Formula; Symmetry; Case; Theory; Remark; log₁₀ c_eq (dissolved B atoms per host atom, T = 400 °C); log₁₀ c_eq (dissolved B atoms per host atom, T = 800 °C)
Ni; Fm-3m; B trapped at a vacancy, ferromagnetic, vacancies in equilibrium, under 1 bar each of B2H6 and H2, if no compound forms; RPBE; "not checked against measurements; beyond the dilute limit, so only a formal value"; 1.6; 3.8